DFT results

[r²SCAN] MgIn2O4 [Imma]: formation energy from the elements = -2.14 eV/atom
[r²SCAN] TaZr6Ba6TlO21 [R-3, No. 148]: formation energy from the elements = -3.44 eV/atom
[r²SCAN+rVV10] NbTiS4 [P-3m1, No. 164]: formation energy from the elements = -1.35 eV/atom
[r²SCAN] PrScPt4 [F-43m]: formation energy from the elements = -1.04 eV/atom
[r²SCANh] Mg3Ca2SrLiNa2Sb2PTe3 [Cm, No. 8]: formation energy from the elements = -1.19 eV/atom
[r²SCAN] HfScSiAs [R3m, No. 160]: formation energy from the elements = -1.01 eV/atom
[r²SCAN+U] Mn4Ti3Ge2O18 [C2/m]: formation energy from the elements = -2.32 eV/atom
[r²SCAN] Mn3Te [P-1, No. 2]: formation energy from the elements = 0.01 eV/atom
[r²SCAN+rVV10] MoVTe2Cl6O3F7 [Pm, No. 6]: formation energy from the elements = -1.89 eV/atom
[r²SCAN] Li2Si2O5 [Aem2]: formation energy from the elements = -2.83 eV/atom; vs observed: Li2Si2O5 (phase not stated): formation enthalpy = -2560.9 kJ/mol, or -2.9491 eV/atom (single crystal, 298.15 K, solution calorimetry)
[r²SCAN] Pd2Hf [P6222, No. 180]: formation energy from the elements = -0.77 eV/atom
[r²SCAN] Cu2DySi2 [P4/nmm, No. 129]: formation energy from the elements = -0.57 eV/atom
[vdW-DF3-opt2] Mg3B4H2 [P-3m1, No. 164]: formation energy from the elements = -0.11 eV/atom
[HSE06+D3] tungsten(III) chloride (WCl3) [P-62m, No. 189]: formation energy from the elements = -0.85 eV/atom
[r²SCAN] Si3As4O12 [C2, No. 5]: formation energy from the elements = -2.06 eV/atom
[HSE] Ti3Po2O10 [P-1, No. 2]: formation energy from the elements = -2.26 eV/atom
[r²SCAN] ZnCuLi4Si2 [P-4m2, No. 115]: formation energy from the elements = -0.30 eV/atom
[r²SCAN+U] LiNiAsO4 [P4122]: formation energy from the elements = -1.70 eV/atom
[r²SCAN] Ni3SrAs3 [Pm-3n, No. 223]: formation energy from the elements = -0.49 eV/atom
[r²SCAN+rVV10] Bi3LiS5 [P-1, No. 2]: formation energy from the elements = -0.61 eV/atom
[r²SCAN] FeW4B4 [Immm, No. 71]: formation energy from the elements = -0.34 eV/atom
[r²SCAN] osmium disilicide (OsSi2) [P4/mmm, No. 123]: formation energy from the elements = -0.20 eV/atom; vs observed: OsSi2 (Cmce): formation enthalpy = -24.6 kcal/mol, or -0.356 eV/atom (298 K)
[GGA-PBEsol] Tl2Sb2O9P2 [P21/c, No. 14]: formation energy from the elements = -1.71 eV/atom
[r²SCAN+rVV10] Zr3ScSb2Te2 [P-3m1, No. 164], nonmagnetic calculation: formation energy from the elements = -0.96 eV/atom
[r²SCAN] AlTlSiO4 [R3c, No. 161]: formation energy from the elements = -2.70 eV/atom
[r²SCAN+rVV10] MoHg3O4 [P2/c, No. 13]: formation energy from the elements = -1.20 eV/atom
[rev-vdW-DF2] InHfS2 [P63/mmc]: formation energy from the elements = -1.16 eV/atom
[HSE06+D3] CuAuAl2Te4 [I-4]: formation energy from the elements = -0.35 eV/atom
[r²SCAN+rVV10] Pb3Ge10Te10S3 [R3, No. 146]: formation energy from the elements = -0.15 eV/atom
[r²SCAN] CoMo2 [I4/mcm, No. 140]: formation energy from the elements = 0.13 eV/atom
[r²SCAN] KMo3Te3 [P63/m]: formation energy from the elements = -0.59 eV/atom
[r²SCAN] Ir3VNbTaGe3 [Imm2, No. 44]: formation energy from the elements = -0.65 eV/atom